hexagonal BiBaNa in No. 189 by strained cells' levels (r2SCAN, without spin-orbit coupling) → holes' deformation potential 2.2 eV
monoclinic Pb₃Ba₂O₈ in No. 12, temperature: 900, bands: hse06, carriers: electrons, doping: 19 by AMSET without the carriers' screening of phonons (r2SCAN's bands fitted to HSE06's, with spin-orbit coupling) → mobility of electrons at 900 K by AMSET 8 cm²/(V s), mobility of electrons at 900 K by AMSET along the second-best axis 8 cm²/(V s), share of polar phonons in the pure crystal's scattering of electrons at 900 K 98 %, rate at which polar phonons scatter electrons in the pure crystal at 900 K 479.9 per ps, mobility with 10¹⁹ electrons per cm³ at 900 K by AMSET 7 cm²/(V s), conductivity with 10¹⁹ electrons per cm³ at 900 K by AMSET 12 S/cm
rhombohedral LuKO₂ in No. 166, temperature: 300 by DFT-r2SCAN → lattice thermal conductivity along c at 300 K by the Boltzmann equation in r2SCAN 4.20 W/(m K)
trigonal In₂CdCl₆ in No. 149 by r2SCAN+rVV10 → formation energy -1.3 eV per atom
cubic InRu₄Sc₃ in No. 229 by Meep, on r2SCAN → wire-grid extinction ratio at 365 nm 42.9 dB, wire-grid transmittance at 365 nm 62 %
MnPtO4 in P2/c, gap: own, wavelength: 589, thickness: 500 by r2SCAN+U with independent particles and r2SCAN+U's gap → spread of the onset of absorption between polarisations 0.23 eV, absorption coefficient at 589 nm 19.74 per μm, limiting solar efficiency of a film 500 nm thick 14.0 %, electronic permittivity by independent particles 10.97
(011̄2) rhombohedral Sr₄ONH₂ surface in No. 166 by r2SCAN+rVV10 → surface energy 0.4 J/m²
θ-CuAl2 in I4/mcm by DFT (LDA) → theoretical band gap 0.0 eV [experimental value: band gap 0 eV (Al2Cu type, a metal, no gap)]
RbHfF5 in P-1 by PBE0 → theoretical least direct gap 9.66 eV, density 5.81 g/cm³, energy above competing phases -14 meV/atom
alpha-germanium monosulfide by DFT-r2SCAN → net magnetic moment 0.0 μB per atom
tetragonal AuY₁₀P₅S₄ in No. 123 by DFT-r2SCAN → volume 22 Å³ per atom
rhombohedral Rh₃AlCo₂Se₂S₆ in No. 166, double counting: following, bands: r2scan, kelvin: 600, wavelength: 633 by r2SCAN+DMFT at 600 K with no U on the anions → reflectance at 633 nm by DMFT 38 %, absorption coefficient at 633 nm by DMFT 26.6 per μm, photon energy at which an insulator's absorption reaches 5 per μm by DMFT 1.1 eV, solar absorptance of an insulator's 200 nm film by DMFT 84 %